r2SCAN run on antiperovskite AlCe₃C finished: average volume per atom = 24.8 Å³ per atom
r2SCAN+rVV10 run on orthorhombic Ti₃N₂ (space group Immm, #71) finished: magnetization M = 0.00 Bohr magnetons per atom
r2SCAN run on orthorhombic Ni₂BaGe (space group Pmmn, #59) finished: rigidity modulus = 25 GPa, Young's modulus E = 66 GPa
r2SCAN run on tetragonal Al₈Cu₄Ca (100) surface (space group I4/mmm, #139) (remark: on the Al side of (100), next to Al and Cu) finished: r2SCAN activation energy for H₂ dissociation from the gas phase = 0.502 eV, r2SCAN dissociative adsorption energy of H₂ (adjacent fragments) = -0.37 eV, r2SCAN transition-state energy for H₂ dissociation = 0.50 eV